Calculations on Cu9Si12CO32F6 (P-1) with r²SCAN+U+rVV10 yield a calculated electronic band gap of 2.31 eV.